Computed values

tetragonal Ge1 Mn1 Zr1 (I4/mmm), (100) surface, thickness t = 11.3 Å by PBEsol+DMFT → largest lasting moment of a d shell in the paramagnet 3.787 μB, largest instantaneous moment of a d shell 3.881 μB
triclinic Co1 Cu3 Pt4 (P1) by PBEsol+DMFT → largest lasting moment of a d shell in the paramagnet 1.421 μB, largest instantaneous moment of a d shell 1.804 μB, mass enhancement of the quasiparticles 2.206
orthorhombic Hf1 Mn1 Si1 (Pnma) by PBEsol+DMFT → largest lasting moment of a d shell in the paramagnet 1.503 μB, largest instantaneous moment of a d shell 2.391 μB
Na2ScCrO4 (P2/m), Co substituting for Cr, 1 in 4 by PBEsol+DMFT → largest lasting moment of a d shell in the paramagnet 3.786 μB, largest instantaneous moment of a d shell 3.812 μB
orthorhombic B2 Co5 P1 (Fmmm), Fe$_{Co}$ (4-fold site), site fraction 1/20 by PBEsol+DMFT → largest lasting moment of a d shell in the paramagnet 1.548 μB, largest instantaneous moment of a d shell 2.187 μB
hexagonal Al3 Ir1 (P6$_{3}$/mmc), Mo$_{Ir}$, dopant: Mo, 12.5% by PBEsol+DMFT → largest lasting moment of a d shell in the paramagnet 0.066 μB, largest instantaneous moment of a d shell 1.645 μB
h-WO$_{3}$ (P6/mmm), Mn$_{W}$, dopant: Mn, 11.1% by PBEsol+DMFT → largest lasting moment of a d shell in the paramagnet 2.747 μB, largest instantaneous moment of a d shell 3.003 μB
cubic Al1 Pd3 (Pm-3m) by PBEsol+DMFT → largest lasting moment of a d shell in the paramagnet 0.040 μB, largest instantaneous moment of a d shell 0.697 μB, mass enhancement of the quasiparticles 1.067
tetragonal Co1 Fe5 Ni2 Pd2 (P4/mmm), Mn$_{Fe}$ (next to 4 Co, 4 Fe and 4 Ni), dopant: Mn, 20% by PBEsol+DMFT → largest lasting moment of a d shell in the paramagnet 3.158 μB, largest instantaneous moment of a d shell 3.406 μB
Fe4Al3Ge (P4/mmm), Ga substituting for Al (site 2 of 2), 1 in 12 by PBEsol+DMFT → largest lasting moment of a d shell in the paramagnet 0.543 μB, largest instantaneous moment of a d shell 1.715 μB
hexagonal Fe1 Pd3 (P6$_{3}$/mmc) by PBEsol+DMFT → largest lasting moment of a d shell in the paramagnet 3.018 μB, largest instantaneous moment of a d shell 3.120 μB
CaTi2O4 (Cmcm) by PBEsol+DMFT → largest lasting moment of a d shell in the paramagnet 0.214 μB, largest instantaneous moment of a d shell 1.335 μB